Calculated properties

LaRu$_{2}$In$_{2}$B (P4/mmm, No. 123), neutral He interstitial (He$_\text{i}$), relative to the pure elements, supercell of 24 atoms by DFT (PBEsol) => formation energy E$_{f}$ 1.8 eV
Mo$_{4}$AlGeC$_{2}$ (P$\bar{6}$m2, No. 187), substitutional Pb impurity at the Ge site (Pb$_\text{Ge}$), 1-in-4 replacement by PET-MAD-S 1.6 (machine-learned potential) => substitution energy 1.3 eV
Zr$_{6}$CN (P$\bar{3}$1c, No. 163), neutral N self-interstitial (N$_\text{i}$), cell size N$_{atoms}$ = 32 by r2SCAN meta-GGA => greatest distance moved by any host atom 0.111 Å
Heusler Co$_{2}$MnGa by WC => N(E) within ~0.4 eV of E$_{F}$ 0.681 states/eV per atom, electron spin polarization in an energy window around E$_{F}$ 61.93 %, maximum site-projected spin moment 2.590 μB; vs measured: ordered moment = 3 μB (L21, for Mn)